Simulation summary

Compound, System, Functional, Remark, Quadrupole coupling C_Q of ¹⁷O [MHz]
InGaZnO4 in a low-density amorphous state at 4.75 g/cm³, "O atom (bonded to 1 In, 1 Ga and 2 Zn at 1.87 to 2.26 Å), quenched sample no. 8, free of defects", r2SCAN with semicore states, such values missed their lab check; a learned potential made the glass, -4.13